DFT results

Q: What does RPBE//r2SCAN+rVV10 give for the reaction SiH4(g) → SiH3* + H* (dissociative adsorption) at the two atoms of one dimer (bare Ge and bare Ge) on clean Si0.5Ge0.5(001)-(2×1) surface, pseudomorphically strained to Si (−2.0% strain) (2.36 nm² surface cell) (remark: r2SCAN+rVV10 missed its lab check on barriers; one random arrangement of the alloy)?
A: The activation barrier (from the adsorbed state) is 0.75 eV, the transition-state energy (relative to the separated reactants) is 0.83 eV, the reverse barrier is 1.64 eV and the overall barrier (largest rise from any state to a later one) is 0.83 eV.

Q: What does rev-vdW-DF2//r2SCAN+rVV10 give for the reaction C5H7O2* + H* → Hacac at a full inhibitor layer of acetylacetone (enol) (bound by Hacac + NH2* → C5H7O2* + NH3; 3.4 per nm²) on a-Si3N4 surface bearing 4.3 NH2 groups and 4.3 NH groups per nm² (1.16 nm² supercell) (remark: r2SCAN+rVV10 missed its lab check on layers' densities and losses; a higher saddle may lie on the way; from a constrained structure, not a true saddle; its edge-sharing tetrahedra may be unusually reactive; one patch of a glass that a learned potential made; the slab has a lower form)?
A: The activation barrier is 3.66 eV.

Q: What does HSE06-D3(BJ)//r2SCAN+rVV10 give for the reaction O-H* + SnBr4 → O-SnBr3* + HBr (first ligand exchange) on hydroxylated (0001) surface of wurtzite-type ZnO, bearing 5.6 bridging OH groups per square nanometre (1.08 nm² surface cell) (remark: r2SCAN+rVV10 missed its lab check on barriers; a higher saddle may lie on the way; the polar slab has an unscreened field; the saddle covers only a later part of the step; the saddle may be that of another motion)?
A: The activation barrier (from the adsorbed state) is 2.41 eV, the transition-state energy (relative to the separated reactants) is -0.77 eV, the reverse barrier (from the adsorbed products) is 0.03 eV and the overall barrier (largest rise from any state to a later one, desorption included) is 2.87 eV.

Task: estimate the ωB97M-V//r2SCAN+rVV10 result for the reaction GeH4(g) + Cl* → GeH3* + HCl(g) (exchange with a surface group; the two bonds swap partners) at a surface Si atom that is rebonded to a step on chlorine-passivated silicon (001) 2×1 surface having SB steps with rebonded edge atoms (4.73 nm² surface cell) (remark: not checked against measurements).
Answer: activation barrier (from the adsorbed state) 1.93 eV, transition-state energy (relative to the separated reactants) 1.61 eV, reverse barrier (from the adsorbed products) 1.26 eV and overall barrier (largest rise from any state to a later one, desorption included) 1.93 eV

Q: What does RPBE//r2SCAN+rVV10 give for the reaction C (adatom) + Si (top layer) → C (top layer) + Si (adatom) (an adatom's exchange into the top layer) on adsorbate-free Si(001)-(2×1) strained biaxially by −1.5% in the surface plane (2.29 nm² surface cell) (remark: not checked against measurements)?
A: The activation barrier is 0.93 eV and the reverse barrier is 1.43 eV.

Task: estimate the ωB97M-V//r2SCAN+rVV10 result for the reaction O-[C5H13O2Si]* + Hf(NEtMe)4 → O-Hf(NEtMe)3* + [C5H13O2Si]NEtMe (Hf(NEtMe)4 = tetrakis(ethylmethylamido)hafnium) at a full inhibitor layer of trimethoxy(propyl)silane (bound by Si(nPr)(OMe)3 + H* → SiC5H13O2* + CH4O; 2.8 per nm²), less one molecule per cell, on a-SiO2 with a surface OH coverage of 4.1 per nm² (1.45 nm² supercell) (remark: not checked against measurements; crowded by its periodic images; one patch of a glass that a learned potential made; the slab has a lower form).
Answer: activation barrier (from the adsorbed state) 2.09 eV

Q: What does RPBE//r2SCAN+rVV10 give for the reaction CH3* + H* → CH2* + H2(g) (elimination from an adsorbed fragment; the group's H leaves with the other site's H) at two bonded surface atoms (Ga-CH3 and N-H) on otherwise clean GaN(10-10) (1.32 nm² cell) (remark: not checked against measurements)?
A: The activation barrier is 4.38 eV.

Q: What does rev-vdW-DF2//r2SCAN+rVV10 give for the reaction Si2H6(g) + H* → SiH3* + SiH4(g) (exchange with a surface group; the molecule's Si atom gives one of its own H atoms to the leaving group, and takes the surface's) at a surface Si atom on hydrogen-passivated silicon (001) 2×1 surface with one buried P atom just under the reaction site (2.36 nm² surface cell) (remark: not checked against measurements)?
A: The activation barrier (from the adsorbed state) is 1.79 eV, the transition-state energy (relative to the separated reactants) is 1.45 eV, the reverse barrier (from the adsorbed products) is 1.91 eV and the overall barrier (largest rise from any state to a later one, desorption included) is 1.79 eV.

Task: estimate the rev-vdW-DF2//r2SCAN+rVV10 result for the reaction Al(CH3)3(g) → Al(CH3)2* + CH3* (dissociative adsorption) at two bonded surface atoms (bare Ge and bare Ge) on otherwise hydrogen-covered germanium (110) surface (1.36 nm² surface cell) (remark: r2SCAN+rVV10 missed its lab check on barriers; the saddle may be that of another motion).
Answer: activation barrier (from the adsorbed state) 0.09 eV, transition-state energy (relative to the separated reactants) -0.49 eV, reverse barrier 1.03 eV and overall barrier (largest rise from any state to a later one) 0.09 eV

Q: What does RPBE//r2SCAN+rVV10 give for the reaction Si(nBu)(OH)3 → C4H11O3Si* + H* (by C-H scission; Si(nBu)(OH)3 = butyltrihydroxysilane) on clean (111) surface of copper (0.88 nm² supercell) (remark: r2SCAN+rVV10 missed its lab check on barriers; crowded by its periodic images)?
A: The activation barrier (from the adsorbed state) is 1.85 eV and the transition-state energy (relative to the separated reactants) is 2.39 eV.

Task: estimate the r2SCAN+rVV10 result for the reaction N-H* + Hf(NMe2)4 → N-Hf(NMe2)3* + HNMe2 (first ligand exchange) on TiN(111), with a full layer of NH in the places of the next N (0.93 nm² surface cell) (remark: this method missed its lab check on barriers; crowded by its periodic images).
Answer: activation barrier (from the adsorbed state) 0.69 eV, transition-state energy (relative to the separated reactants) -0.24 eV and reverse barrier (from the adsorbed products) 0.05 eV

Q: What does RPBE//r2SCAN+rVV10 give for the etch step *RhCl2 + *Cl → RhCl3(g) (the Rh is an adatom, and takes Cl from the terrace) on Rh(111) with a terrace Cl coverage of 1.0 nm⁻² (0.99 nm² surface cell) (remark: not checked against measurements; a higher saddle may lie on the way; its electronic state is in doubt; r2SCAN+rVV10's magnetism here may be an artefact)?
A: The activation barrier is 0.42 eV and the reverse barrier (from the adsorbed products) is 0.06 eV.

Task: estimate the rev-vdW-DF2//r2SCAN+rVV10 result for the reaction 2 As (top layer) → As2(g) + a dimer vacancy (desorption of a group V dimer) at the two atoms of one dimer (bare As and bare As) on clean Ge(001)-2×1, with its top layer of As (2.56 nm² cell) (remark: not checked against measurements; for the first to leave a perfect terrace; no saddle was found).
Answer: activation barrier 4.61 eV

Q: What does r2SCAN+rVV10 give for the reaction Ge (adatom) + In (top layer) → Ge (top layer) + In (adatom) (an adatom's exchange into the top layer) on clean InN(10-10) (1.61 nm² cell) (remark: not checked against measurements)?
A: The activation barrier is 0.69 eV and the reverse barrier is 1.70 eV.

Task: estimate the HSE06-D3(BJ)//r2SCAN+rVV10 result for the reaction O-H* + MoOF4 → O-MoF4(OH)* on monoclinic ZrO2(-111), hydroxylated (4.5 bridging OH per nm²) (1.33 nm² supercell) (remark: r2SCAN+rVV10 missed its lab check on barriers; includes a rearrangement of the surface; other bonds change too).
Answer: activation barrier (from the adsorbed state) 1.73 eV

Q: What does HSE06-D3(BJ)//r2SCAN+rVV10 give for the reaction O-H* + AlMe2(OiPr) → O-AlMe(OiPr)* + CH4 (first ligand exchange) on amorphous InGaZnO4 with 6.9 OH per nm² (1.16 nm² cell) (remark: r2SCAN+rVV10 missed its lab check on barriers; one patch of a glass that a learned potential made; the saddle covers only part of the step)?
A: The activation barrier (from the adsorbed state) is 0.91 eV, the transition-state energy (relative to the separated reactants) is -1.99 eV and the reverse barrier (from the adsorbed products) is 1.81 eV.

Q: What does optB88-vdW//r2SCAN+rVV10 give for the reaction Si(nPr)(OMe)3 → Si(nPr)(OMe)2* + OMe* (Si(nPr)(OMe)3 = trimethoxy(propyl)silane) on native copper oxide modeled as Cu2O(100) with 5.6 bridging OH nm⁻² (1.43 nm² supercell) (remark: r2SCAN+rVV10 missed its lab check on barriers; a lower path may exist)?
A: The activation barrier (from the adsorbed state) is 1.21 eV and the transition-state energy (relative to the separated reactants) is 0.03 eV.

Task: estimate the rev-vdW-DF2//r2SCAN+rVV10 result for the reaction H* + H* → H2(g) (recombinative desorption) at neighbouring atoms of two dimers in one row (Si-H and Si-H) on H-terminated Si0.25Ge0.75(001)-(2×1) (2.51 nm² surface cell) (remark: r2SCAN+rVV10 missed its lab check on barriers; one random arrangement of the alloy).
Answer: activation barrier 2.09 eV, reverse barrier (from the adsorbed products) -0.06 eV and overall barrier (largest rise from any state to a later one, desorption included) 2.22 eV

Q: What does optB88-vdW//r2SCAN+rVV10 give for the reaction MoOF4 → MoOF3* + F* on a-HfO2 with a surface OH coverage of 6.7 per nm² (1.19 nm² supercell) (remark: r2SCAN+rVV10 missed its lab check on barriers; a higher saddle may lie on the way; includes a rearrangement of the surface; one patch of a glass that a learned potential made; other bonds change too; the adsorbed molecule has a nearly broken bond)?
A: The activation barrier (from the adsorbed state) is 0.87 eV.

Task: estimate the RPBE//r2SCAN+rVV10 result for the reaction HfCp(OMe)3 → Hf(OMe)3* + C5H5* (HfCp(OMe)3 = (cyclopentadienyl)trimethoxohafnium) on bare W(110) (1.13 nm² cell) (remark: r2SCAN+rVV10 missed its lab check on barriers).
Answer: activation barrier (from the adsorbed state) 1.37 eV and transition-state energy (relative to the separated reactants) 0.57 eV

Task: estimate the HSE06-D3(BJ)//r2SCAN+rVV10 result for the reaction H* + H* → H2(g) (recombinative desorption) at two neighbouring top atoms (Sc-H and Ga-H) on GaN(0001) with adsorbed H (θ(H) = 3/4, in-plane cell area 1.05 nm²) (remark: r2SCAN+rVV10 missed its lab check on barriers).
Answer: activation barrier 1.17 eV, reverse barrier (from the adsorbed products) 0.24 eV and overall barrier (largest rise from any state to a later one, desorption included) 1.23 eV

Task: estimate the rev-vdW-DF2//r2SCAN+rVV10 result for the reaction PhSH → SPh* + H* (by S-H scission; PhSH = benzenethiol) on clean (0001) surface of ruthenium (1.01 nm² supercell) (remark: r2SCAN+rVV10 missed its lab check on barriers; the saddle may be that of another motion).
Answer: activation barrier (from the adsorbed state) 0.16 eV and transition-state energy (relative to the separated reactants) -3.00 eV

Q: What does rev-vdW-DF2 on r2SCAN+rVV10 geometries give for the reaction Si-C + H2O → Si-OH + H-C of one molecule with one Si-C bond in amorphous silicon oxycarbide with 9% C and no H (modelled as Si42C10O64) (at one 1.98 Å bond picked for a low product, with the attacked Si bonded to 3 O and 1 C, and the leaving C to 4 Si at angles of 108°, 108° and 120° to the bond) (remark: barely checked against measurements; the glass is a bond-switching model; other bonds change too; probably about 0.2 eV too low, to judge by coupled cluster on molecules; the highest of 3 saddles; includes the molecule's move from another atom, where it may react more easily; a higher saddle may lie on the way)?
A: The activation barrier (from the molecule's lowest state beside the bond) is 1.50 eV.

Task: estimate the rev-vdW-DF2//r2SCAN+rVV10 result for the reaction N-AlMeCl* + NH3 → N-AlCl(NH2)* + CH4 (co-reactant's ligand exchange; following N-H* + AlMe2Cl → N-AlMeCl* + CH4; the grafted Al is bonded to one N and one NH2 of the surface) on AlN(10-10) with Al-NH2 and N-H surface groups, one on each top Al and N atom (0.93 nm² surface cell) (remark: r2SCAN+rVV10 missed its lab check on barriers).
Answer: activation barrier (from the adsorbed state) 1.53 eV, transition-state energy (relative to the separated reactants) 1.16 eV, reverse barrier (from the adsorbed products) 2.37 eV and overall barrier (largest rise from any state to a later one, desorption included) 1.53 eV

Task: estimate the rev-vdW-DF2//r2SCAN+rVV10 result for the etch step *Ti + *OH + HBr(g) → *Ti-Br + H2O(g) (HBr turning OH into H2O; once the site has reacted with 1 HBr) on clean (101) face of anatase-phase TiO2 (1.16 nm² surface cell) (remark: not checked against measurements; the barrier may be largely the molecule's release from another site).
Answer: activation barrier (from the adsorbed state) 0.56 eV, transition-state energy (relative to the separated reactants) -0.12 eV, reverse barrier (from the adsorbed products) 0.50 eV and overall barrier (largest rise from any state to a later one, desorption included) 0.72 eV

Q: What does ωB97M-V//r2SCAN+rVV10 give for the reaction O-H* + HfCl4 → O-HfCl3* + HCl on a-WO3 surface (4.1 OH nm⁻²) representing the native oxide of tungsten (1.46 nm² supercell) (remark: r2SCAN+rVV10 missed its lab check on barriers; one patch of a glass that a learned potential made)?
A: The activation barrier (from the adsorbed state) is 0.53 eV and the transition-state energy (relative to the separated reactants) is -0.71 eV.

Task: estimate the r2SCAN on r2SCAN+rVV10 geometries result for the reaction Si-H + NH3 → Si-NH2 + H2 of one molecule with one Si-H bond in a-SiCN:H (39 at.% H, Si36N22C28H54) (on average for 3 bonds taken as representative) (remark: barely checked against measurements; the glass is a bond-switching model; probably about 0.2 eV too low, to judge by coupled cluster on molecules).
Answer: activation barrier (from the molecule's lowest state beside the bond) 2.00 eV

Task: estimate the r2SCAN+rVV10 result for the reaction Hf(OtBu)4 → Hf(OtBu)3* + OtBu* (Hf(OtBu)4 = tetrakis(tert-butoxo)hafnium) on a-Al2O3 with a surface OH coverage of 7.2 per nm² (2.22 nm² supercell) (remark: this method missed its lab check on barriers; includes a surface proton's move; one patch of a glass that a learned potential made; the saddle may be that of another motion; the slab has a lower form).
Answer: activation barrier (from the adsorbed state) 0.89 eV